Calculated properties

delta-Al₃Pd₂ by r2SCAN -> density of states N(E) averaged over approximately E_F ± 0.2 eV 0.215 states/eV per atom, direction-averaged Drude plasma frequency 5.942 eV, in-plane Drude plasma frequency 6.317 eV, c-axis Drude plasma frequency 5.108 eV, ⟨ρλ⟩ (orientational average) 14.44 10⁻¹⁶ Ω m², in-plane ρλ product 12.85 10⁻¹⁶ Ω m²